DFT results

1. gas-phase GaH2I fragmenting into GaHI and atomic hydrogen: ωB97M-V//ωB97X-D3(BJ) (remark: not checked against measurements) ΔE_diss(0 K) 3.24 eV
2. CF3NF2(g) dissociating to CF3(g) and NF2(g), parent molecule: pentafluoromethylamine: B2GP-PLYP-D3(BJ)//ωB97X-D3(BJ) (remark: not checked against measurements) ΔE_diss(0 K) 2.54 eV
3. gas-phase VOF3 fragmenting into VF3 and atomic oxygen: B2GP-PLYP-D3(BJ)//ωB97X-D3(BJ) (remark: not checked against measurements) ΔE_diss(0 K) 6.25 eV
4. gas-phase dissociation Hnacnac → CH3NC(CH3)CHC(CH3)NH + CH3, parent molecule: N,N'-dimethyl-2,4-pentanediimine (enamine): r²SCAN-D4//ωB97X-D3(BJ) (remark: not checked against measurements) ΔE_diss(0 K) 2.87 eV
5. gas-phase dissociation AlMe2(vinyl) → AlMe(vinyl) + CH3: PBE0-D3(BJ)//ωB97X-D3(BJ) (remark: not checked against measurements) ΔE_diss(0 K) 3.41 eV
6. gas-phase fragmentation of Al(AsH3) into atomic aluminum and AsH3: ωB97M-V//ωB97X-D3(BJ) (remark: not checked against measurements) ΔE_diss(0 K) 0.15 eV
7. gas-phase IrOF fragmenting into IrO and atomic fluorine: B2GP-PLYP-D3(BJ)//ωB97X-D3(BJ) (remark: not checked against measurements; a ground state's spin is unsure) ΔE_diss(0 K) 5.35 eV
8. gas-phase dissociation HfCl3(Me-amd) → HfCl2(Me-amd) + Cl, Me-amd: N,N'-dimethylacetamidinato: B2GP-PLYP-D3(BJ)//ωB97X-D3(BJ) (remark: not checked against measurements) ΔE_diss(0 K) 5.28 eV
9. gas-phase SiFClBr2 fragmenting into SiFClBr and atomic bromine: B2GP-PLYP-D3(BJ)//ωB97X-D3(BJ) (remark: not checked against measurements) ΔE_diss(0 K) 3.93 eV
10. gas-phase SiHCl2Br fragmenting into SiCl2Br and atomic hydrogen: r²SCAN-D4//ωB97X-D3(BJ) (remark: not checked against measurements) ΔE_diss(0 K) 3.62 eV
11. gas-phase VH3 fragmenting into VH2 and atomic hydrogen: PBE0-D3(BJ)//ωB97X-D3(BJ) (remark: not checked against measurements) ΔE_diss(0 K) 2.12 eV
12. gas-phase dissociation TiCp(NMe2)3 → Ti(NMe2)3 + Cp: ωB97M-V//ωB97X-D3(BJ) (remark: not checked against measurements) ΔE_diss(0 K) 3.27 eV
13. gas-phase dissociation Te(tBu) → Te + tBu: B2GP-PLYP-D3(BJ)//ωB97X-D3(BJ) (remark: not checked against measurements) ΔE_diss(0 K) 1.99 eV
14. the gas-phase dissociation SiCl2(OH2) → SiCl2 + H2O: CCSD(T)//ωB97X-D3(BJ) (remark: not checked against measurements) ΔE_diss(0 K) 0.40 eV
15. gas-phase dissociation GaH3(py) → GaH2(py) + H, py: pyridine: CCSD(T)//ωB97X-D3(BJ) (remark: not checked against measurements) ΔE_diss(0 K) 3.46 eV
16. the gas-phase dissociation NbF4(NHMe) → NbF3(NHMe) + F: B2GP-PLYP-D3(BJ)//ωB97X-D3(BJ) (remark: not checked against measurements) ΔE_diss(0 K) 5.42 eV
17. gas-phase GeFBr3 fragmenting into GeFBr2 and atomic bromine: r²SCAN-D4//ωB97X-D3(BJ) (remark: not checked against measurements) ΔE_diss(0 K) 3.11 eV
18. FeCl2(CO)4(g) dissociating to FeCl2(CO)3(g) and CO(g): ωB97M-V//ωB97X-D3(BJ) (remark: not checked against measurements; a ground state's spin is unsure) ΔE_diss(0 K) 0.47 eV
19. gas-phase dissociation GaMe(NEt2) → Ga(NEt2) + CH3: PBE0-D3(BJ)//ωB97X-D3(BJ) (remark: not checked against measurements) ΔE_diss(0 K) 1.12 eV
20. gas-phase dissociation V(NEtMe)2 → V(NEtMe) + NEtMe: B2GP-PLYP-D3(BJ)//ωB97X-D3(BJ) (remark: not checked against measurements) ΔE_diss(0 K) 3.33 eV
21. the gas-phase dissociation AlH2(NCO) → AlH2 + NCO: r²SCAN-D4//ωB97X-D3(BJ) (remark: not checked against measurements) ΔE_diss(0 K) 5.15 eV
22. gas-phase dissociation MoO(NMe2) → Mo(NMe2) + O: B2GP-PLYP-D3(BJ)//ωB97X-D3(BJ) (remark: not checked against measurements) ΔE_diss(0 K) 6.90 eV
23. the gas-phase dissociation BFBr2 → BBr2 + F: PBE0-D3(BJ)//ωB97X-D3(BJ) (remark: not checked against measurements) ΔE_diss(0 K) 6.84 eV
24. gas-phase dissociation SiCpMe → SiMe + Cp: ωB97M-V//ωB97X-D3(BJ) (remark: not checked against measurements) ΔE_diss(0 K) 3.06 eV
25. gas-phase dissociation nPrCOOH → nPr + HOCO, parent molecule: butyric acid: ωB97M-V//ωB97X-D3(BJ) (remark: not checked against measurements) ΔE_diss(0 K) 4.05 eV
26. gas-phase dissociation (CH2SiH2)2 → C2H7Si2 (SMILES [CH]1[SiH2]C[SiH2]1) + H, parent molecule: 1,3-disilacyclobutane: B2GP-PLYP-D3(BJ)//ωB97X-D3(BJ) (remark: not checked against measurements) ΔE_diss(0 K) 4.11 eV
27. gas-phase MnOF fragmenting into MnO and atomic fluorine: r²SCAN-D4//ωB97X-D3(BJ) (remark: not checked against measurements) ΔE_diss(0 K) 4.63 eV
28. gas-phase dissociation SiH3Ph → SiH3 + Ph: PBE0-D3(BJ)//ωB97X-D3(BJ) (remark: not checked against measurements) ΔE_diss(0 K) 3.99 eV
29. gas-phase dissociation MoO2Cl2(py) → MoO2Cl(py) + Cl, py: pyridine: B2GP-PLYP-D3(BJ)//ωB97X-D3(BJ) (remark: not checked against measurements) ΔE_diss(0 K) 3.52 eV
30. gas-phase dissociation SiH3CH2SiH2Me → SiH3CH2SiH2 + CH3, parent molecule: 1,3-disilabutane: r²SCAN-D4//ωB97X-D3(BJ) (remark: not checked against measurements) ΔE_diss(0 K) 3.47 eV
31. the gas-phase dissociation Rh(O)H2 → RhH2 + O: PBE0-D3(BJ)//ωB97X-D3(BJ) (remark: not checked against measurements) ΔE_diss(0 K) 3.32 eV
32. the gas-phase dissociation AlMe(OtBu) → Al(OtBu) + CH3: ωB97M-V//ωB97X-D3(BJ) (remark: not checked against measurements) ΔE_diss(0 K) 1.24 eV